Task: estimate the HSE03+SOC result for Cu2B2S2TeSe (space group C2).
Answer: longitudinal acoustic velocity (polycrystalline average) 5.478 km s⁻¹, polycrystalline shear wave velocity 3.073 km s⁻¹ and elastic Debye temperature θ_D 398.9 K

Q: What does mTASK give for a silver atom occupying a tungsten lattice site (5-fold site) in La2 O9 W2 (space group P1̄, #2) (1 out of 4)?
A: The total spin magnetic moment of the cell is 1 Bohr magnetons and the largest on-site spin moment is 0.777 Bohr magnetons.

Task: estimate the r2SCAN result for Mo2 Nb1 Ta1 W4 (space group P4̄m2, #115).
Answer: length of lattice vector a 4.511 Å and cell length c 6.383 Å

Task: estimate the PBEsol result for Te substituting for Se (next to 2 Cu and 2 Ge) in orthorhombic Cu2GeSe3 (space group Imm2) (1 in 15) (remark: doubtful: it relaxed to a cell whose proportions differ from the given one's by over 8%).
Answer: ΔE_sub 0.41 eV

Q: What does AM05 give for As2 Cu4 Sr1 (space group P4₂/mnm, #136)?
A: The DOS near E_F (about ±0.4 eV) is 0.259 states/eV per atom.

Task: estimate the HSE06 result for a copper atom occupying a silver lattice site (site 1 of 3) in Ag6 As2 Sr1 (space group P4/mmm, #123) (1 out of 24).
Answer: DOS near E_F (about ±0.4 eV) 0.250 states/eV per atom

Task: estimate the r2SCAN result for a neutral indium self-interstitial in Al1 As2 In3 P2 (space group C2, #5) (32-atom supercell).
Answer: largest displacement magnitude among host-lattice atoms 0.306 Å

Task: estimate the HSE06 result for As1 B4 P2 Sb1 (space group R3m, #160).
Answer: theoretical min. direct gap 2.356 eV and hole effective mass (harmonic mean over directions) 0.290 m_0